Calculated properties

initially clean Al(110) surface with Cl at a coverage of 4.4 × 10¹⁴ cm⁻², recoil ejection of Al from the surface, single MD trajectory, 10.26 eV outward normal recoil of Al (7 Al-Al, 2 Al-Cl surface bonds, depth 2.12 Å below the top atom), cell area 0.90 nm², 0 K
functional: r2SCAN molecular dynamics
highest force resisting the escape of Al from the surface: 7.89 eV/Å
displacement of Al along the outward surface normal at the maximum restoring force: 1.16 Å
trajectory angle to the surface normal upon detachment of the aluminum: 5 degrees
lateral kinetic energy of the Al atom as it clears the surface: 0.00 eV
total kinetic energy of the slab atoms at the moment the Al comes clear: 3.17 eV
maximum atomic displacement in the slab as the Al atom clears the surface: 2.82 Å

reconstructed amorphous Al2O3 with F, recoil ejection of Al from the surface, outward normal kick of 20.64 eV, Al site with 3 Al-O and 1 Al-F bonds to the surface, 2.74 Å down from the uppermost atom, 1.11 nm² surface cell at 0 K, one trajectory
functional: r2SCAN molecular dynamics
remark: a learned potential made the glass
highest force resisting the escape of Al from the surface: 6.56 eV/Å
displacement of Al along the outward surface normal at the maximum restoring force: 1.88 Å
trajectory angle to the surface normal upon detachment of the aluminum: 3 degrees
lateral kinetic energy of the Al atom as it clears the surface: 0.01 eV
total kinetic energy of the slab atoms at the moment the Al comes clear: 1.70 eV
maximum atomic displacement in the slab as the Al atom clears the surface: 0.96 Å